Calculated properties

LAK on r2SCAN geometries predicts that H_O-doped MgZnO<sub>2</sub> (Pmc21) at 3.12% site fraction, 1.3×10²¹ H/cm³ (ordered alloy, periodic array of neutral dopants, site beside 2 Mg and 2 Zn, at the undoped r2SCAN lattice, site symmetry m, no spin-orbit coupling) (remark: not checked against measurements; another form is close in energy, and other methods may prefer it) has a rigid-band Fermi level above the CBM of the pristine host at the same electron density of 1.084 eV and a Fermi-level DOS of the undoped crystal in the rigid-band approximation (RBA) at the same electron density n of 2.3e+21 per eV per cm³.

LAK on r2SCAN geometries gives selenium-doped P6₃mc InN with 2.78% substitution on the nitrogen sublattice (8.9×10²⁰ dopant atoms/cm³) (neutral dopants in a periodic supercell, undoped r2SCAN lattice parameters, without SOC) (remark: not checked against measurements) a rigid-band Fermi level above the CBM of the pristine host at the same electron density of 1.516 eV and a Fermi-level DOS of the undoped crystal in the rigid-band approximation (RBA) at the same electron density n of 1.6e+21 per eV per cm³.

TASK on r2SCAN geometries gives Zn<sub>2</sub>SnO<sub>4</sub> (P<sub>4122</sub>), with 12.5% of Zn replaced by Sb (3.1 × 10^21 cm^-3) (neutral dopant in a periodic supercell, site coordinated by 4 O, undoped r2SCAN lattice parameters, site symmetry 2, without SOC) (remark: not checked against measurements) an E<sub>F</sub> − E<sub>C</sub> (undoped host with the same number of electrons in jellium) of 1.843 eV.

r²SCAN gives GaSb (F-43m) at a substitutional S doping level of 5.5×10²⁰ cm⁻³ (Sb-site dopant fraction x = 3.12%) (without spin-orbit coupling, r2SCAN+rVV10 cell size and shape kept as before doping, periodically spaced neutral dopants) (remark: not checked against measurements) a rigid-band Fermi level above the CBM of the pristine host at the same electron density of 0.544 eV and a Fermi-level DOS of the undoped crystal in the rigid-band approximation (RBA) at the same electron density n of 3e+21 per eV per cm³.

LAK on r2SCAN geometries gives lanthanum-doped cubic-phase SrTiO<sub>3</sub> (Pm-3m) (La on 3.7% of Sr sites, 6.2×10²⁰ La atoms per cm³) (neutral dopants in a periodic supercell, undoped r2SCAN lattice parameters, without SOC) (remark: not checked against measurements; forms that distort the whole host were lower) an E<sub>F</sub> − E<sub>C</sub> (undoped host with the same number of electrons in jellium) of 0.109 eV.

LAK on r2SCAN geometries predicts that the F-43m phase of AlAs with Te-for-As substitution at 6.25% of the As positions (doping level 1.4×10²¹ cm⁻³) (neutral dopants in a periodic supercell, undoped r2SCAN lattice parameters, without SOC) (remark: not checked against measurements) has a Fermi level relative to the conduction band minimum of 0.424 eV.

r²SCAN gives anatase TiO2 (I41/amd) with Sb on 6.25% of the Ti sites (1.8×10²¹ cm⁻³) (periodic array of neutral dopants, at the undoped r2SCAN lattice, no spin-orbit coupling) (remark: not checked against measurements) a rigid-band Fermi level above the CBM of the pristine host at the same electron density of 0.449 eV and a Fermi-level DOS of the undoped crystal in the rigid-band approximation (RBA) at the same electron density n of 8.6e+21 per eV per cm³.

LAK on r2SCAN geometries gives InGaZnO4 (R3m) with Sb on 25% of the Zn sites (3.1×10²¹ cm⁻³) (crystal with Ga and Zn in separate layers, periodic array of neutral dopants, at the undoped r2SCAN lattice, site symmetry 1, no spin-orbit coupling) (remark: not checked against measurements; the host is distorted throughout the cell; another form is close in energy, and other methods may prefer it; the Fermi level is uncertain) a Fermi level relative to the conduction band minimum of 1.245 eV.